formula	space group	case	theory	remark	k_L (T = 200 K) [W/mK]	k_L (T = 400 K) [W/mK]	k_L (T = 600 K) [W/mK]
monoclinic hafnium(IV) oxide	-	P interstitial, charge state +3, free-carrier scattering neglected, defect concentration 1 × 10²⁰ cm⁻³, directionally averaged	HSE06 (partly with r2SCAN force constants) + T-matrix and Boltzmann transport	the same calculation in r2SCAN missed its lab check on dopants that give free carriers; the defect's scattering is probably a little low; the host's anharmonic force constants fit less well than usual	13.6	7.62	5.50
3C-carborundum	-	W replacing Si, defect charge +1, spin moment 1 μ_B, 1×10²⁰ defects per cm³, phonon-electron scattering not included	r2SCAN + T-matrix and Boltzmann transport	this method missed its lab check on dopants that give free carriers; the defect's scattering is probably a little low; leaves out scattering by the defect's spin or reorientation; the force constants are rough	179	128	98.5
wurtzite zinc monoxide	-	Mo replacing Zn, charge state +3, 1 unpaired electron, free-carrier scattering neglected, defect concentration 1×10²⁰ cm⁻³, directionally averaged	r2SCAN + T-matrix and Boltzmann transport	this method missed its lab check on dopants that give free carriers; the defect's scattering is probably a little low; leaves out scattering by the defect's spin or reorientation	29.8	17.8	12.7
zinc-blende InAs	F-43m	Au on In's site, neutral, 2 unpaired electrons, 1e20 defects/cm³	r2SCAN + T-matrix and Boltzmann transport	this method missed its lab check; leaves out scattering by the defect's spin or reorientation; the host's gap nearly or wholly closes in this functional; sensitive to a small gap between the defect's levels	12.3	7.32	5.26
zinc-blende InP	F-43m	interstitial N, neutral, 1 unpaired electron, 1e20 defects/cm³	r2SCAN + T-matrix and Boltzmann transport	this method missed its lab check; leaves out scattering by the defect's spin or reorientation; rough, as an atom is too loosely held to be harmonic	33.9	19.1	13.4
β-Ga2O3	C2/m	Fe on Ga's site, octahedral Ga site, charge +1, 2 unpaired electrons, no free-carrier scattering, 1e20 defects/cm³, averaged over directions	HSE06 (partly with r2SCAN force constants) + T-matrix and Boltzmann transport	the same calculation in r2SCAN missed its lab check on dopants that give free carriers; the defect's scattering is probably a little low; leaves out scattering by the defect's spin or reorientation; the change in the bonds probably reaches beyond the atoms calculated	25.3	11.2	7.36
hexagonal indium mononitride	-	B replacing In, charge +1, 1 unpaired electron, B relaxed off-site, free carriers not scattering phonons, 1e20 cm⁻³ defects, average over directions	PBEsol (partly with r2SCAN force constants) + T-matrix and Boltzmann transport	the same calculation in r2SCAN missed its lab check on dopants that give free carriers; the defect's scattering is probably a little low; leaves out scattering by the defect's spin or reorientation; from a small supercell, whose images affect the defect strongly; the host's gap nearly or wholly closes in this functional; sensitive to a small gap between the defect's levels	55.4	33.1	24.3
sphalerite zinc telluride	-	Si replacing Te, net charge -2 per defect, number density 1 x 10^20/cm^3, scattering by free charge carriers excluded	HSE06 (partly with r2SCAN force constants) + T-matrix and Boltzmann transport	the same calculation in r2SCAN missed its lab check on dopants that give free carriers; the defect's scattering is probably a little low; the change in the bonds probably reaches beyond the atoms calculated	19.5	10.1	6.50
diamond-cubic Ge	Fd-3m	Ir on Ge's site, charge -1, no free-carrier scattering, 1e20 defects/cm³	r2SCAN + T-matrix and Boltzmann transport	this method missed its lab check on dopants that give free carriers; rough, as its electronic state depends on the k-points	24.9	16.9	12.9
hexagonal gallium mononitride	-	Si interstitial, charge state +2, free-carrier scattering neglected, defect concentration 1 × 10²⁰ cm⁻³, directionally averaged	r2SCAN + T-matrix and Boltzmann transport	this method missed its lab check on dopants that give free carriers; the defect's scattering is probably a little low; its structure depends on the supercell's size	154	79.2	56.9
cubic BAs	F-43m	Na on B's site, charge -2, Na relaxed off the site, like an interstitial beside a vacancy, no free-carrier scattering, 1e20 defects/cm³	r2SCAN + T-matrix and Boltzmann transport	this method missed its lab check on dopants that give free carriers	131	80.1	63.6
monoclinic ZrO2	P21/c	Fe on Zr's site, charge -1, 5 unpaired electrons, no free-carrier scattering, 1e20 defects/cm³, averaged over directions	HSE06 (partly with r2SCAN force constants) + T-matrix and Boltzmann transport	the same calculation in r2SCAN missed its lab check on dopants that give free carriers; the defect's scattering is probably a little low; leaves out scattering by the defect's spin or reorientation; the host's anharmonic force constants fit less well than usual	13.5	7.12	5.07